formula; space group; system; functional; remark; substitution energy [eV]
Be₄Ca₂As₃P; No. 1; Si_As (site 2 of 3), 1 out of 15; PBE+D3; doubtful: it includes the strain energy of another functional's geometry; 1.81
TiZrHf₂O₈; No. 121; Sc_Zr, 1 out of 4; PET-OMAD-S (machine-learned potential); -; 1.84